First-principles data

DFT-r2SCAN run on CsKNaSb (P-3m1), -1.5% uniaxial strain along [11-20] finished: lowest zone-center optical phonon frequency (negative if imaginary) = 35.51 cm-1
DFT (LDA) run on MgNbRuNi (#216) finished: lowest zone-center optical phonon frequency (negative if imaginary) = 174.8 cm-1
DFT-r2SCAN run on Si₄C₃Ge (#25) finished: lowest zone-center optical phonon frequency (negative if imaginary) = 150.1 cm-1
DFT-r2SCAN run on CsMg₄P₂As (#123) finished: lowest zone-center optical phonon frequency (negative if imaginary) = 37.48 cm-1
MACE-MPA-0 (machine-learned potential) run on TiTaGaC (#164), (0001) plane strained biaxially by -3% finished: lowest zone-center optical phonon frequency (negative if imaginary) = 72.32 cm-1
DFT-r2SCAN run on Ti₂MoVN₄ (#156) finished: lowest zone-center optical phonon frequency (negative if imaginary) = 152.7 cm-1
DFT-r2SCAN run on MoPt2-type WPt₂ finished: lowest zone-center optical phonon frequency (negative if imaginary) = 109.7 cm-1
r²SCAN+D3(BJ) run on P (R-3m), at 4 GPa finished: lowest zone-center optical phonon frequency (negative if imaginary) = 56.11 cm-1
r²SCAN+D3(BJ) run on 2H-tantalum disulfide (#194), +3% (0001) biaxial strain, out-of-plane dimension fixed finished: lowest zone-center optical phonon frequency (negative if imaginary) = 23.74 cm-1
PET-OMat-S (machine-learned potential) run on HfCo3 (Pm-3m) finished: lowest zone-center optical phonon frequency (negative if imaginary) = 114.2 cm-1
DFT-r2SCAN run on L10 NiFe (P4/mmm) finished: lowest zone-center optical phonon frequency (negative if imaginary) = 211.1 cm-1
DFT (LDA) run on K₃HF₂ (#164) finished: lowest zone-center optical phonon frequency (negative if imaginary) = 89.99 cm-1
MACE-MPA-0 (machine-learned potential) run on CdY₃C (#221) finished: lowest zone-center optical phonon frequency (negative if imaginary) = 86.83 cm-1
DFT-PBEsol run on magnesium metagermanate ilmenite, -0.5% [0001] uniaxial strain finished: lowest zone-center optical phonon frequency (negative if imaginary) = 197.9 cm-1, average κL at 300 K = 15.76 W/m·K, κL (⊥ c, 300 K) = 16.89 W/m·K, c-axis component of the lattice thermal conductivity tensor at 300 K = 13.50 W/m·K, orientation-averaged phonon thermal conductivity at 300 K for isotopically pure material = 16.16 W/m·K
DFT-r2SCAN run on LiFeI₄ (#82) (remark: not the ground state) finished: lowest zone-center optical phonon frequency (negative if imaginary) = 30.72 cm-1
DFT-r2SCAN run on Sc4SbTe4 (C2/m), -3% uniaxial strain along [001] finished: lowest zone-center optical phonon frequency (negative if imaginary) = 66.22 cm-1
DFT (LDA) run on AlVO₄ (aluminium vanadate) (#216), (001) plane strained biaxially by -2% finished: lowest zone-center optical phonon frequency (negative if imaginary) = -68.86 cm-1
DFT-r2SCAN run on MgV₂S₆ (#12), (001) plane strained biaxially by +1.5% finished: lowest zone-center optical phonon frequency (negative if imaginary) = 84.45 cm-1
HISS run on CuSc2ZrO (P4/mmm) finished: lowest zone-center optical phonon frequency (negative if imaginary) = 114.2 cm-1
DFT-r2SCAN run on ordered Ga₀.₅Al₀.₅BP₂ (#38), (001) plane strained biaxially by -1% finished: lowest zone-center optical phonon frequency (negative if imaginary) = 111.4 cm-1
PET-OMat-S (machine-learned potential) run on ScHfCo₄ (#216) finished: lowest zone-center optical phonon frequency (negative if imaginary) = 121.6 cm-1
MACE-MPA-0 (machine-learned potential) run on Ta₄W (#166) finished: lowest zone-center optical phonon frequency (negative if imaginary) = 115.0 cm-1
HSE12s run on BaZrCo₂ (#123) (remark: doubtful) finished: lowest zone-center optical phonon frequency (negative if imaginary) = 65.95 cm-1
DFT-PBEsol run on Ir₅Ni (#123), (110) plane strained biaxially by +2% finished: lowest zone-center optical phonon frequency (negative if imaginary) = 69.14 cm-1